Computed values

| Crystal | Space group | Functional | Formation energy per atom [eV atom⁻¹] |
|---|---|---|---|
| tetragonal Sr2ZrSnO6 | P4/m | DFT (PBEsol) | -2.86 |
| Nb4TaN5 | R-3m | MACE-MPA-0 (machine-learned potential) | -0.93 |
| trigonal Cd3ZnTe4 | P3m1 | PET-OMAD-S (machine-learned potential) | -0.37 |
| trigonal InBNP | P3m1 | PBE+D3 | -0.18 |